{"formula": "a-GaZnO (Ga:Zn = 2:1)", "case": "Ga atom (bonded to 5 O; 2.54 Å from the defect) at interstitial H (charge -1; as a hydroxyl; nearest metals Zn at 2.2 Å, Zn at 2.5 Å, Ga at 2.5 Å, Ga at 2.7 Å and Ga at 2.7 Å)", "xc": "r2SCAN", "remark": "such values missed their lab check; a learned potential made the glass; the structure isn't a minimum in HSE06; metals trap two of the electrons; includes a lasting rearrangement of the glass", "quadrupole coupling C_Q of ⁷¹Ga [MHz]": 13.5, "field-gradient asymmetry η": 0.58}